DFT results

| compound | case | functional | remark | result |
|---|---|---|---|---|
| splitting of surface-bound SiH4 into adsorbed SiH3 and one hydrogen adatom on the silicon-terminated (112) face of tetragonal WSi2 precovered with 18.5 tungsten atoms per square nanometer | A = 1.24 nm² | r²SCAN+rVV10//rev-vdW-DF2 | the same calculation in rev-vdW-DF2 missed its lab check on clean surfaces' barriers; an adsorbed state may be short-lived; it may split as it lands; the surface itself rearranges; the layer rearranges into a higher form than its reference, and a lower one may exist; the layer is metastable; only an estimate, as no saddle converged | reaction barrier measured from the adsorbed reactant 0.38 eV |
| reaction Al(CH3)* → Al* + CH3* on Al-terminated γ-TiAl(110) precovered with 11.0 C per nm² | A = 1.37 nm² | RPBE//rev-vdW-DF2 | the surface itself rearranges; the layer rearranges into a lower form than its reference; the layer has a lower arrangement that the search missed; the saddle has no imaginary mode on a rigid slab; counts from the reactant's rearranged layer; may include a further rebuilding of the surface | reaction barrier measured from the adsorbed reactant 1.26 eV |
| reaction Ir(C2H4)2(acac)* → Ir(C2H4)2* + acac* on Ir(111) precovered with 23.0 B per nm² | 1.61 nm² cell, acac: acetylacetonate | rev-vdW-DF2 | this method missed its lab check on clean surfaces' barriers; the layer has a lower arrangement that the search missed; the barrier may be too high, as the path starts above the reactants' lowest state; the search may have missed a lower arrangement of the layer; the saddle is mainly another motion than the bond's breaking | reaction barrier measured from the adsorbed reactant 0.64 eV; transition-state energy relative to the gas-phase reactant -2.07 eV |
| reaction Ru(C6H6)(tmm)* → Ru(cyclo[CCHCHCHCHCH])(tmm)* + H* on Ru(0001) precovered with 7.5 NH per nm² | 1.59 nm² cell, tmm: trimethylenemethane | optB88-vdW//rev-vdW-DF2 | the same calculation in rev-vdW-DF2 missed its lab check on clean surfaces' barriers; the layer has a lower arrangement that the search missed; the barrier may be too high, as the path starts above the reactants' lowest state | reaction barrier measured from the adsorbed reactant 0.61 eV; transition-state energy relative to that on the clean surface, both referenced to the gas phase 0.67 eV |
| TaF5* dissociation to TaF4* + F* over Si-precovered, Si-terminated TaSi2(10-12) (15.7 adatoms/nm²) | A = 1.53 nm² | optB88-vdW//rev-vdW-DF2 | the same calculation in rev-vdW-DF2 missed its lab check on clean surfaces' barriers; the surface itself rearranges; the layer rearranges into a lower form than its reference; an adsorbed state may be short-lived; the layer has a lower arrangement that the search missed; the layer is metastable; the top lies below the separated reactants or products | reaction barrier measured from the adsorbed reactant -0.04 eV |
| the reaction BH3* → BH2* + H* on Mo(321) precovered with 7.2 Cl per nm² | 1.11 nm² cell | r²SCAN+rVV10//rev-vdW-DF2 | the same calculation in rev-vdW-DF2 missed its lab check on clean surfaces' barriers; the layer rearranges into a higher form than its reference, and a lower one may exist | reaction barrier measured from the adsorbed reactant 0.01 eV; transition-state energy relative to the separately adsorbed products 0.61 eV; transition-state energy relative to that on the clean surface, both referenced to the gas phase 0.49 eV |
| Al(C2H5)I2* → Al(C2H5)I* + I* on Al/Cu-terminated η2-CuAl(001) (axes b < c < a) | - | rev-vdW-DF2 | this method missed its lab check | reaction barrier measured from the adsorbed reactant 0.27 eV; transition-state energy relative to the gas-phase reactant -2.06 eV |
| the reaction CHCHNH2* → CHCHNH* + H* on Al-terminated NiAl(100) | - | optB88-vdW//rev-vdW-DF2 | the same calculation in rev-vdW-DF2 missed its lab check | reaction barrier measured from the adsorbed reactant 1.22 eV |
| the reaction AlHCl* → AlCl* + H* on Al-terminated D023-ZrAl3(110) | - | r²SCAN+rVV10//rev-vdW-DF2 | the same calculation in rev-vdW-DF2 missed its lab check | reaction barrier measured from the adsorbed reactant 0.31 eV |
| SiCl2F2* dissociation to SiClF2* + Cl* on the Ti5Si3(0001) surface exposing both Si and Ti | - | RPBE//rev-vdW-DF2 | the program warned about an electronic state; the barrier may be too low, as DFT didn't follow the whole path; it probably has a faster way to split | reaction barrier measured from the adsorbed reactant 0.14 eV; transition-state energy relative to the gas-phase reactant -0.82 eV |
| CH3CHCH* dissociation to CH2CHCH* and H* on NiSi(010) with mixed Ni/Si termination (indexed with b < a < c) | - | RPBE//rev-vdW-DF2 | - | reaction barrier measured from the adsorbed reactant 1.02 eV |
| SiF4* → SiF3* + F* on Si-terminated ZrSi2(021) (c < a < b) | - | RPBE//rev-vdW-DF2 | DFT didn't follow the whole path | reaction barrier measured from the adsorbed reactant 0.59 eV; transition-state energy relative to the gas-phase reactant 0.67 eV |
| the reaction C2H4* → CH2CH* + H* on Al/Cu-terminated θ-CuAl2(101) | - | rev-vdW-DF2 | this method missed its lab check | reaction barrier measured from the adsorbed reactant 1.19 eV; transition-state energy relative to the gas-phase reactant 0.68 eV |
| MoSi2(110) surface step CH3I(a) → CH3(a) + I(a) (tetragonal phase, Mo/Si-terminated) | - | RPBE//rev-vdW-DF2 | - | reaction barrier measured from the adsorbed reactant 0.85 eV; transition-state energy relative to the gas-phase reactant 0.50 eV |
| surface reaction CH3C(O)CHC(CH2)O(ads) → CH2C(O)CHC(CH2)O(ads) + H(ads) on ScSi(010) with mixed Sc/Si termination (c < a < b) | - | RPBE//rev-vdW-DF2 | - | reaction barrier measured from the adsorbed reactant 1.03 eV |
| the reaction CH2NH2* → CH2* + NH2* on Pt(111) | - | RPBE//rev-vdW-DF2 | - | reaction barrier measured from the adsorbed reactant 1.86 eV |
| H elimination from adsorbed SiH3Cl to adsorbed SiH2Cl on Si-terminated RhSi(011) (MnP-type, lattice axes b < a < c) carrying 8.8 Cl/nm² | A = 1.58 nm² | RPBE//rev-vdW-DF2 | the reactant is unbound in this method, so this means little | reaction barrier measured from the adsorbed reactant 1.50 eV |
| reaction NiCp(NO)* → Ni(Cp)* + NO* on Si-terminated NiSi2(111) precovered with 5.2 I per nm² | A = 1.15 nm² | optB88-vdW//rev-vdW-DF2 | the same calculation in rev-vdW-DF2 missed its lab check on clean surfaces' barriers; an adsorbed state may be short-lived | reaction barrier measured from the adsorbed reactant 0.49 eV |
| BH3* → BH2* + H* on acac-precovered Rh(111) (1.9 acac/nm²) | 1.57 nm² cell, acac: acetylacetonate | rev-vdW-DF2 | this method missed its lab check on clean surfaces' barriers | reaction barrier measured from the adsorbed reactant 0.09 eV; transition-state energy relative to the separately adsorbed products 0.18 eV |
| bond scission in Mo(NH)(CO)4* to give Mo(NH)(CO)3* and CO* on a β-Mo2N(001) slab terminated by Mo and N atoms | - | r²SCAN+rVV10//rev-vdW-DF2 | the same calculation in rev-vdW-DF2 missed its lab check; an earlier saddle may be higher | reaction barrier measured from the adsorbed reactant 0.02 eV |
| dissociation of adsorbed SiH3SiH2SiH2 to adsorbed SiH3SiH2 and SiH2 on Si-terminated HfSi(210) (lattice constants b < c < a) | - | optB88-vdW//rev-vdW-DF2 | the same calculation in rev-vdW-DF2 missed its lab check; an adsorbate has partly split; the saddle has no imaginary mode on a rigid slab | reaction barrier measured from the adsorbed reactant 0.27 eV |
| reaction TiCpCl2* → TiCpCl* + Cl* on Si-terminated TiSi(210) (axes b < c < a) | - | optB88-vdW//rev-vdW-DF2 | the same calculation in rev-vdW-DF2 missed its lab check | reaction barrier measured from the adsorbed reactant 0.46 eV |
| elementary step Al(CH3)2F* → Al(CH3)F* + CH3* on RuAl(110) with mixed Al/Ru termination | - | r²SCAN+rVV10//rev-vdW-DF2 | the same calculation in rev-vdW-DF2 missed its lab check; the slab's lower magnetic state isn't used | reaction barrier measured from the adsorbed reactant 0.02 eV; transition-state energy relative to the gas-phase reactant -2.06 eV |
| reaction Hf(CH3)(Cp)* → Hf(Cp)* + CH3* on Hf/N-terminated HfN(100) | - | r²SCAN+rVV10//rev-vdW-DF2 | the same calculation in rev-vdW-DF2 missed its lab check | reaction barrier measured from the adsorbed reactant 1.21 eV |
| the reaction Ta(CH3)2(NH)* → Ta(CH3)2* + NH* on N-terminated ε-TaN(10-11) | - | optB88-vdW//rev-vdW-DF2 | the same calculation in rev-vdW-DF2 missed its lab check; the saddle has no imaginary mode on a rigid slab | reaction barrier measured from the adsorbed reactant 0.99 eV |
| the reaction SiH3CH3* → SiH2CH3* + H* on Si-terminated IrSi(011) (axes b < a < c) precovered with 4.4 PF3 per nm² | 1.57 nm² cell | RPBE//rev-vdW-DF2 | the reactant is unbound in this method, so this means little | reaction barrier measured from the adsorbed reactant 0.84 eV |